clean α-Al₂O₃(0001) surface, reaction SiCl3* → SiCl2* + Cl* (further dissociation; following Si2Cl6 → SiCl3* + SiCl3*; the grafted Si is bonded to one O of the surface; SiCl3 = trichlorosilyl), 1.37 nm² cell by r²SCAN+rVV10 -> Bader charge of reacting O (TS) -1.72 e, Bader charge of reacting Al (TS) 2.56 e, Bader charge of reacting Si (TS) 3.15 e, Bader charge of reacting Cl (TS) -0.81 e
bare monoclinic HfO2(-111), reaction TiCl4 → TiCl3* + Cl* (dissociative adsorption), 1.31 nm² cell by r²SCAN+rVV10 (remark: charges from the smooth valence density) -> Bader partial charge q of the O reaction center in the transition state -1.34 e, Bader partial charge q of the Hf reaction center in the transition state 2.65 e, Bader partial charge q of the Ti reaction center in the transition state 2.13 e, Bader partial charge q of the Cl reaction center in the transition state -0.69 e
hydroxylated hexagonal-phase La₂O₃ (0001) (OH coverage = 10.0 nm⁻²), reaction O-H* + O-Zr(NMe2)3* → (O)2Zr(NMe2)2* + HNMe2 (later ligand exchange; following O-H* + Zr(NMe2)4 → O-Zr(NMe2)3* + HNMe2; the grafted Zr is bonded to one O and two OH of the surface), 1.20 nm² cell by r²SCAN+rVV10 -> Bader charge of reacting O (TS) -1.36 e, Bader charge of reacting H (TS) 0.55 e, Bader charge of reacting Zr (TS) 2.55 e, Bader charge of reacting N (TS) -1.22 e
α-quartz SiO2(0001) with 9.7 F per nm², etch step (*O)SiF3 + H(g) → *O• + SiHF3(g) (H• breaking the last Si-O back bond, from the Si side; once the site has reacted with 1 HF), 1.44 nm² cell by r²SCAN+rVV10 (remark: charges from the smooth valence density) -> QTAIM charge of the reacting O atom in the transition state -1.19 e, QTAIM charge of the reacting Si atom in the transition state 3.19 e, QTAIM charge of the reacting H atom in the transition state -0.53 e
pristine wurtzite ZnO(101̄0), reaction ZnEt2 → ZnEt* + Et* (dissociative adsorption), 1.34 nm² cell by r²SCAN+rVV10 -> Bader charge of reacting O (TS) -1.26 e, Bader charge of reacting C (TS) -0.36 e
GaAs(110) fully covered by OH on the top Ga sites and H on the top As sites, one per site, reaction O-H* + TiCl4 → O-TiCl3* + HCl (first ligand exchange), 1.35 nm² cell by r²SCAN+rVV10 -> Bader charge of reacting O (TS) -1.18 e, Bader charge of reacting H (TS) 0.51 e, Bader charge of reacting Ti (TS) 2.10 e, Bader charge of reacting Cl (TS) -0.59 e